Computed values

Ge, complex of a Si substitutional and interstitial F, at the measured lattice, charge +1, C1 symmetry, local vibrational mode: the 4th highest of 4; r²SCAN; Δω_harm (²⁸Si→³⁰Si at defect Si): -5.0 1/cm